Calculated properties

Compound  Case  Functional  Remark  Mixing energy relative to isostructural Hf3Se5Te and Hf3S5Te sheets [meV per atom]
Hf3Se2S3Te  2D sheet  DFT-LDA  doubtful: it includes the strain energy of another functional's geometry  -0.834